Computed values

compound	case	functional	ground-state spin multiplicity (2S + 1)
gaseous Fe(OAc)3⁺	cation of: tris(acetato)iron	ωB97M-V//ωB97X-D3(BJ)	3
gaseous Ir(iPr-amd)(C2H4)⁺	cation of: (N,N'-diisopropylacetamidinato)(ethylene)iridium	ωB97M-V//ωB97X-D3(BJ)	2
gaseous MoCl(NCMe)⁻	rearranged, anion of: (acetonitrile)chloromolybdenum	ωB97M-V//ωB97X-D3(BJ)	5